DFT results

Q: What does r2SCAN+rVV10, harmonic give for LiAuTe (lithium gold telluride) [F-43m, cubic] (element: Te)?
A: The square root of the one-axis MSD of tellurium atoms at 298 K from vdW-corrected r²SCAN is 0.104 Å.

Q: What does r2SCAN+rVV10, harmonic give for osmium ditelluride (OsTe<sub>2</sub>) [Pa-3, cubic] (element: Te)?
A: The square root of the one-axis MSD of tellurium atoms at 298 K from vdW-corrected r²SCAN is 0.056 Å.